{"formula": "a-SrTiO₃", "case": "reaction Sr-O + NH3 → Sr-NH2 + H-O of one molecule with one Sr-O bond, at one 2.79 Å bond picked as typical, with the attacked Sr bonded to 8 O, and the leaving O to 3 Ti and 2 Sr at angles of 75°, 83°, 88° and 161° to the bond", "xc": "PBE0-D3(BJ) on r2SCAN+rVV10 geometries", "remark": "a learned potential made the glass; the attacked bond doesn't fully break", "computed E_g(Γ) at the transition state [eV]": 5.47, "computed zone-centre energy gap of the cell at the product geometry [eV]": 5.05}